Calculated properties

formula  symmetry  system  functional  remark  result
La₄MnZn  C2/m  -  DFT (r2SCAN)  -  quadrupole coupling size (Zn) 5.77 MHz; highest NQR line (Zn) 1.69 MHz
NbPd₆Au  P4/mmm  Mössbauer hyperfine parameters of 197Au  DFT (r2SCAN)  -  quadrupole splitting (Au) 0.43 mm/s; field gradient Vzz (Au) 4.09 ×10²¹ V/m²; field gradient's asymmetry (Au) 0.00
Fe6RhIr  P4/mmm  -  r2SCAN + spin-orbit coupling  -  orbital moments (spins along c, Rh) 0.059 μB; orbital moments (spins along c, Ir) 0.096 μB; orbital moments (spins along a, Rh) 0.052 μB; orbital moments (spins along a, Ir) 0.090 μB
SbB₃O₆  C2  -  DFT (r2SCAN)  -  rms displacement at 298 K (O, a) 0.089 Å; rms displacement at 298 K (O, b) 0.115 Å; rms displacement at 298 K (O, c) 0.080 Å
C12H16Br2N2Na2O7S2  C2  electrons  r2SCAN + spin-orbit coupling  The electrons are so heavy that they may hop rather than move in bands, which the calculation assumes  highest power factor over relaxation time (600 K) 9.0 ×10¹⁰ W/(m K² s); highest power factor over relaxation time (900 K) 7.8 ×10¹⁰ W/(m K² s)
BaZnB₂O₅  C2  -  DFT (r2SCAN)  -  rms displacement at 298 K (Ba, a) 0.100 Å; rms displacement at 298 K (Ba, b) 0.103 Å; rms displacement at 298 K (Ba, c) 0.098 Å; rms displacement at 298 K (Zn, a) 0.089 Å; rms displacement at 298 K (Zn, b) 0.082 Å; rms displacement at 298 K (Zn, c) 0.149 Å
BaAgAuSe₂  Cmme  Mössbauer hyperfine parameters of 197Au  r2SCAN+rVV10  -  quadrupole splitting (Au) -4.09 mm/s; field gradient Vzz (Au) -36.1 ×10²¹ V/m²; field gradient's asymmetry (Au) 0.64
AuAsO2  C2  -  r2SCAN+rVV10  -  rms displacement at 298 K (O, a) 0.113 Å; rms displacement at 298 K (O, b) 0.156 Å; rms displacement at 298 K (O, c) 0.152 Å
double perovskite Ca₂ScOsO₆  -  Mössbauer hyperfine parameters of 189Os  DFT (r2SCAN)  -  quadrupole coupling (Os) -1.52 mm/s; field gradient Vzz (Os) -2.14 ×10²¹ V/m²; field gradient's asymmetry (Os) 0.35
Li₂AgGe  R3̄m  -  HSE06 + spin-orbit coupling  -  undoped Seebeck coefficient with scattering by density of states (600 K) 5 μV/K
AsP5  Cm  interstitial H  hybrid DFT (HSE06)  -  transition level above valence band (+1/-1) 0.46 eV; transition level below conduction band (+1/-1) 0.31 eV
Co₂RuIr  I4̄m2  -  DFT (r2SCAN)  -  quadrupole coupling size (Ru) 6.20 MHz; highest NQR line (Ru) 1.86 MHz; field gradient Vzz (Ir) -2.78 ×10²¹ V/m²; field gradient's asymmetry (Ir) 0.00
La₅Zn  P4/mmm  -  DFT (r2SCAN)  -  field gradient Vzz (Zn) -0.70 ×10²¹ V/m²; quadrupole coupling size (Zn) 2.07 MHz; highest NQR line (Zn) 0.620 MHz
Li₂CaMoCl₈  P1̄  -  r2SCAN+U+rVV10 shifted to the HSE06 gap  -  onset of direct absorption at 10 per μm 3.82 eV
Ba₃Ni  Cmcm  -  r2SCAN+rVV10  -  net magnetic moment 0.00 μB per atom
Ba₈PdPtAu₂  P2/m  -  DFT (r2SCAN)  -  field gradient Vzz (Au) 8.85 ×10²¹ V/m²; field gradient's asymmetry (Au) 0.62; quadrupole coupling size (Au) 117 MHz; highest NQR line (Au) 62.2 MHz
Nd₄Cu₂O₇  C2/m  p-type carriers  hybrid DFT (HSE06)  -  Seebeck coefficient at 300 K (doping 1e+18 per cm³) 731 μV/K; Seebeck coefficient at 300 K (doping 1e+19 per cm³) 532 μV/K; Seebeck coefficient at 300 K (doping 1e+20 per cm³) 334 μV/K; Seebeck coefficient at 300 K (doping 1e+21 per cm³) 131 μV/K
RuRh₃Pt₄  C2/m  -  DFT (r2SCAN)  -  field gradient's asymmetry (Ru) 0.25
Ti₂CoNiIr₂Al₂  P4̄m2  -  r2SCAN + spin-orbit coupling  -  orbital moments (spins along c, Co) 0.030 μB; orbital moments (spins along a, Co) 0.031 μB
Sr₃ZnPtO₆  R3̄c  platinum antisite on the zinc site, at the chemical potential limit most favorable to the defect  r2SCAN with HSE06 band edges  -  formation energy with Fermi level in mid gap 0.32 eV
monoclinic hafnium dioxide  -  carbon-barium pair (C_O–Ba_Hf)  hybrid DFT (HSE06)  -  net spin moment (charge +2) 0 μB; net spin moment (charge -4) 0 μB
WCoNi  Imm2  -  DFT (r2SCAN)  -  Neel temperature 77 K; mean field temperature 120 K; Curie Weiss temperature -108 K; magnon bandwidth 88 meV; fastest magnon speed 30 km/s; slowest magnon speed 22 km/s
BaAu2ZnSn  I-4m2  -  DFT (r2SCAN)  -  quadrupole coupling size (Au) 265 MHz; highest NQR line (Au) 133 MHz
IrMoSe₄  P1  -  r2SCAN+rVV10  -  energy above hull 78 meV/atom; cohesive energy 4.57 eV/atom; density 7.79 g/cm³; formation energy with spin-orbit coupling -0.502 eV/atom